Computed values

When gaseous AsCl2(SMe) (name: dichloro(methanethiolato)arsine) is calculated with G0W0@ωB97X-D3(BJ)//ωB97X-D3(BJ) (remark: not checked against measurements), the ionisation energy of occupied level 9, counted from the highest, degenerate levels grouped is 21.5 eV, the ionisation energy of occupied level 10, counted from the highest, degenerate levels grouped is 24.7 eV, the ionisation energy of occupied level 11, counted from the highest, degenerate levels grouped is 25.0 eV and the ionisation energy of occupied level 12, counted from the highest, degenerate levels grouped is 26.2 eV. When an O atom (bonded to 1 In, 1 Ga and 1 Zn; 3.79 Å from the defect) at an O vacancy with one H 2.5 Å away (charge -1; as H on metal; the missing O was bonded to 2 In, 1 Ga and 1 Zn; the metals nearest to the vacant site are In at 1.8 Å, In at 1.9 Å, Ga at 2.3 Å, Zn at 2.5 Å and Zn at 3.7 Å) in amorphous indium gallium zinc oxide with an atomic ratio of In:Ga:Zn = 1:3:2 is calculated with r2SCAN meta-GGA (remark: such values missed their lab check; a learned potential made the glass; metals trap two of the electrons, and in HSE06 such forms are almost never as stable as charge +1), the ¹⁷O NMR quadrupolar coupling parameter C_Q is 3.97 MHz and the quadrupole asymmetry parameter η is 0.33. We ran DD-r²SCAN on Mg on Hf's site in HfO2 [Pca21] (net spin 1 μB at charge -1 and 0 μB at charge -2) (remark: one charge is never the lowest (negative U); the carrier changes its orbital on the way; such barriers missed their lab check, and real ones can be far lower) and found that its hole capture barrier from Marcus theory (initial charge state -2) is 0.01 eV. We ran LAK on r²SCAN geometries on a Ga atom (bonded to 4 O; 3.20 Å from the defect) at an O vacancy holding one H (charge +1; as H on metal; the missing O was bonded to 2 In and 1 Ga; nearest metals In at 2.0 Å, Ga at 2.0 Å, In at 2.1 Å, Ga at 3.2 Å and Zn at 3.6 Å) in amorphous indium gallium zinc oxide with an atomic ratio of In:Ga:Zn = 2:1:2 (remark: such values missed their lab check; a learned potential made the glass; includes a lasting rearrangement of the glass) and found that its NQCC C_Q for Ga-71 is 31.0 MHz.